First-principles data

## the reaction CHC* → C2* + H* on Ru(10-15)
rev-vdW-DF2 results
remark: not checked against measurements
reaction energy relative to isolated adsorbed species, without coadsorbate interactions: -0.01 eV

## the reaction cyclo[CH(O)CHCHCHCHCH]* → C6H6* + O* on Mo(110)
optB88-vdW//rev-vdW-DF2 results
remark: not checked against measurements
reaction energy relative to isolated adsorbed species, without coadsorbate interactions: -1.91 eV